Computed values

Zn on Al's site near the interface of amorphous Al2O3 on amorphous InGaZn4O7, 1.9 Å into the amorphous Al2O3 from interface 2, at a site bonded to 5 O / TASK (remark: one site in one model; involves a charge at which the stack's own anions bond to each other; not converged with the cell's size; the same calculation in HSE06 missed its lab check) / effective correlation energy U_eff at charge state 0 0.02 eV
otherwise Cl-terminated Si(001)-(2×1), reaction I* + H* → HI(g) (recombinative desorption) at the two atoms of one dimer (Si-I and Si-H), 2.36 nm² cell / HSE06-D3(BJ)//r²SCAN+rVV10 (remark: its k-points omit Γ, so the gap may be too wide; the saddle may be that of another motion) / calculated thin-slab band gap with surface states for the activated complex 1.83 eV